Calculated properties

| Formula | Symmetry | Method | Remark | ΔE_mix vs. R-3m Te2As2S and R-3m Te2P2S [meV/atom] |
|---|---|---|---|---|
| Te4AsP3S2 | No. 8 | rVV10 | doubtful | -24.24 |